Computed values

| formula | symmetry | case | functional | remark | result |
|---|---|---|---|---|---|
| cubic aluminium nitride | No. 216 | +4.5% uniaxial strain parallel to [001] | MS-B86bl | - | energy relative to the unstrained structure 13.25 meV per atom; uniaxial tensile stress (negative in compression) 9.631 GPa |
| Hg2Cd3MgS6 | No. 156 | +1.6% uniaxial strain parallel to [11-20] | SevenNet-l3i5+D3(BJ) (machine-learned potential) | - | energy relative to the unstrained structure 0.727 meV per atom; uniaxial tensile stress (negative in compression) 0.583 GPa |
| silicon(IV) oxide | No. 72 | -3.6% [100] uniaxial strain, lateral dimensions fixed | DFT (PBEsol) | - | energy relative to the unstrained structure 2.264 meV per atom; uniaxial tensile stress (negative in compression) -1.610 GPa |
| Mg5S4Te | No. 119 | biaxial ε∥ = +1.5%, (001) plane | DFT (r2SCAN) | - | energy relative to the unstrained structure 1.524 meV per atom; average in-plane stress (tensile positive) 0.646 GPa |
| Ga4Zn2InMgBa2 | No. 21 | biaxial ε∥ = -1%, (001) plane | DFT (PBEsol) | - | energy relative to the unstrained structure 1.501 meV per atom; average in-plane stress (tensile positive) -1.050 GPa |
| SnPb2CaTe4 | No. 123 | biaxial ε∥ = +2.4%, (001) plane | TPSS | - | energy relative to the unstrained structure 12.19 meV per atom; average in-plane stress (tensile positive) 2.347 GPa |
| Zn3PI3 | No. 6 | -3.6% uniaxial strain parallel to [100] | PET-OMat-S (machine-learned potential) | - | energy relative to the unstrained structure 6.973 meV per atom; uniaxial tensile stress (negative in compression) -2.016 GPa |
| Al3Ga2P4As | No. 44 | +2.4% biaxial (010) strain at constant perpendicular cell length | DFT (PBEsol) | - | energy relative to the unstrained structure 14.33 meV per atom; average in-plane stress (tensile positive) 4.380 GPa |
| HfO2 | Pmn21 | +3.38% shear strain between [100] and [010] | DFT-LDA | - | energy relative to the unstrained structure 3.963 meV per atom; shear stress σs 3.479 GPa |
| HfSSe | No. 156 | biaxial ε∥ = -0.8%, (0001) plane | r2SCAN+D3(BJ) | - | energy relative to the unstrained structure 1.574 meV per atom; average in-plane stress (tensile positive) -1.342 GPa |
| NbLaBa2O6 | No. 12 | -1% uniaxial strain parallel to [010] | r2SCAN+D3(BJ) | - | energy relative to the unstrained structure 0.737 meV per atom; uniaxial tensile stress (negative in compression) -1.476 GPa |
| PdYP | No. 194 | biaxial ε∥ = +2%, (0001) plane | DFT (PBEsol) | - | energy relative to the unstrained structure 11.80 meV per atom; average in-plane stress (tensile positive) 4.981 GPa |
| AgFr2AsCl6 | No. 225 | biaxial ε∥ = -1.2%, (001) plane | DFT (PBEsol) | - | energy relative to the unstrained structure 1.364 meV per atom; average in-plane stress (tensile positive) -0.689 GPa |
| Zn6S3Se2Te | No. 156 | biaxial ε∥ = +1.5%, (0001) plane | DFT-LDA | - | energy relative to the unstrained structure 4.267 meV per atom; average in-plane stress (tensile positive) 2.077 GPa |
| W2SnS3Se3 | Cm | +1.6% biaxial strain in the (001) plane, other dimensions held | r2SCAN+D3(BJ) | - | energy relative to the unstrained structure 6.368 meV per atom; average in-plane stress (tensile positive) 2.860 GPa |
| Ga7InSe6S2 | No. 156 | -2% uniaxial strain parallel to [11-20] | r2SCAN+D3(BJ) | - | energy relative to the unstrained structure 2.960 meV per atom; uniaxial tensile stress (negative in compression) -1.981 GPa |
| Li6S2Se | No. 139 | biaxial ε∥ = -1.5%, (001) plane | PET-OMAD-S+D3(BJ) (machine-learned potential) | - | energy relative to the unstrained structure 2.054 meV per atom; average in-plane stress (tensile positive) -1.501 GPa |
| PoTeSe4 | No. 10 | +5.4% shear deformation between [100] and [010] | r2SCAN+D3(BJ) | - | energy relative to the unstrained structure 7.470 meV per atom; shear stress σs 1.553 GPa |
| γ-magnesium orthogermanate | - | -1.5% uniaxial strain parallel to [001] | vdW-DF2 | - | energy relative to the unstrained structure 1.538 meV per atom; uniaxial tensile stress (negative in compression) -2.945 GPa |
| tetragonal magnesium difluoride | - | +3% shear deformation between [001] and [110] | DFT (PBEsol) | - | energy relative to the unstrained structure 1.631 meV per atom; shear stress σs 1.589 GPa |
| Mg2PN3 | Cmc21 | +1% biaxial strain in the (100) plane | DFT (PBEsol) | - | energy relative to the unstrained structure 1.883 meV per atom; average in-plane stress (tensile positive) 2.779 GPa |
| ZnSiSb2 | I-42d | +1% biaxial strain in the (100) plane | DFT (r2SCAN) | - | energy relative to the unstrained structure 1.585 meV per atom; average in-plane stress (tensile positive) 0.911 GPa |
| GaAlLi2I8 | No. 5 | -0.75% uniaxial strain parallel to [001] | DFT (PBEsol) | - | energy relative to the unstrained structure 0.036 meV per atom; uniaxial tensile stress (negative in compression) -0.041 GPa |
| Ga3In3P4Sb2 | No. 156 | +1.5% shear deformation between [11-20] and [1-100] | HISS+SOC | doubtful: the result may have an error that comes from the set-up or the analysis | energy relative to the unstrained structure 1.114 meV per atom; shear stress σs 0.860 GPa |
| Ga3In2NAs4 | No. 160 | biaxial ε∥ = +1%, (0001) plane | r2SCAN+rVV10 | - | energy relative to the unstrained structure 2.162 meV per atom; average in-plane stress (tensile positive) 1.564 GPa |
| LiSeSbS | Pm | +3% shear strain between [001] and [010] | DFT (r2SCAN) | - | energy relative to the unstrained structure 2.167 meV per atom; shear stress σs 0.247 GPa |
| PtSeSO8 | No. 8 | +1.6% biaxial (010) strain at constant perpendicular cell length | rev-vdW-DF2 | - | energy relative to the unstrained structure 1.601 meV per atom; average in-plane stress (tensile positive) 0.963 GPa |
| GaAl3P2As2 | No. 38 | -0.8% uniaxial strain parallel to [100] | r2SCAN-L | - | energy relative to the unstrained structure 0.705 meV per atom; uniaxial tensile stress (negative in compression) -1.067 GPa |
| Zn3CdSe4 | No. 115 | +1.5% biaxial (110) strain at constant perpendicular cell length | CHGNet 0.3.0 (machine-learned potential) | - | energy relative to the unstrained structure 3.475 meV per atom; average in-plane stress (tensile positive) 1.442 GPa |
| cadmium(II) telluride | - | biaxial ε∥ = -1%, (110) plane | DFT (r2SCAN) | - | energy relative to the unstrained structure 1.416 meV per atom; average in-plane stress (tensile positive) -0.647 GPa |
| HfBi2MgO6 | No. 146 | +3% shear deformation between [11-20] and [0001] | DFT (r2SCAN) | - | energy relative to the unstrained structure 1.349 meV per atom; shear stress σs 1.033 GPa |
| Ca2MgN2 | C2/m | -1% biaxial strain in the (001) plane | MACE-MPA-0 (machine-learned potential) | - | energy relative to the unstrained structure 1.444 meV per atom; average in-plane stress (tensile positive) -1.346 GPa |